[r2SCAN+rVV10] (100) Pb3Sn2SeTe4 surface (Imm2, orthorhombic), 8.9 Å slab: IP = 4.52 eV
[r²SCAN] (100) ordered AlP0.4Sb0.6 surface (I-4m2, tetragonal), 4.2 Å slab: IP = 5.19 eV
[PBEsol] (010) Ti2N2O surface (Cmc2_1, orthorhombic), 9.0 Å slab: IP = 4.72 eV
[LDA] (001) ordered Ge0.5Si0.5O2 surface (P-42_1m, tetragonal), 16.8 Å slab: IP = 6.62 eV
[vdW-DF-C09] (010) MgCd2Hg2Te5 surface (Imm2, orthorhombic), 9.2 Å slab: IP = 5.29 eV
[HSE06] (110) monoclinic HfO2 surface (P2_1/c, monoclinic), 3.6 Å slab: IP = 7.53 eV
[r²SCAN] (001) AlVO4 surface (C2/m, monoclinic), 12.1 Å slab: IP = 7.38 eV
[HISS] AcFBrI, neutral Ac vacancy defect (VAc) in a sheet, 36 atoms/cell (remark: doubtful): IP = 7.46 eV
[r²SCAN] (11-20) BaMgBiH surface (P3m1, trigonal), 4.8 Å slab: IP = 3.77 eV
[HSE06] V3PO7, (11-20) film, about 8 Å thick (on the ordered crystal's own axes), with Ti for the outermost V: IP = 6.92 eV
[HSE06] (11-20) Ca2SnTe3 surface (P-3m1, trigonal), 8.9 Å slab: IP = 4.69 eV
[HSE12s] Ag2GeS2Se (Cmc21), (110) surface, 18.0 Å film: IP = 6.40 eV